Computed values

Sr$_{4}$Ca$_{5}$(110) slab (No. 139), terminated by Sr$_{2}$Ca over 3 Ca | r2SCAN | surface energy 0.39 J/m2
Ba$_{3}$Pt$_{4}$Al$_{4}$(001) slab (No. 63), terminated by a half layer of Ba over Pt | r2SCAN | surface energy 0.88 J/m2
Ca2MnO6W (No. 14), (010) facet, O termination above O | r2SCAN+U | surface energy 1.07 J/m2
Ce$_{3}$CI$_{5}$(001) slab (No. 2), terminated by I over I and I | r2SCAN | surface energy 0.07 J/m2
ordered In$_{0.5}$Al$_{0.5}$Bi(110) slab (No. 122), terminated by Bi over InAl | r2SCAN+rVV10 | surface energy 0.50 J/m2
MnInAlTe$_{4}$(100) slab (No. 82), terminated by a half layer of Te over MnInAl | r2SCAN+rVV10 | surface energy 0.55 J/m2
BiGeTe$_{3}$(10-12) slab (No. 162), terminated by Te over Te, BiGe, Te and Te | r2SCAN+rVV10 | surface energy 0.32 J/m2
Cu2LaScSi2 (No. 164), (10-10) facet, CuSi termination above LaSc | r2SCAN | surface energy 1.76 J/m2